V_O with added F near the a-SiO2/a-InGaZnO4 interface, a-InGaZnO4 side of interface 1, d = 1.3 Å by DFT-r2SCAN (remark: one site in one model; shallow levels aren't counted) → charge state stable throughout the band gap of amorphous InGaZnO4 1 e